First-principles data

[r²SCAN] Zr3Cu4P2 (P-62m): maximum ρλ over the transport axes = 39.8 ×10⁻¹⁶ Ω m²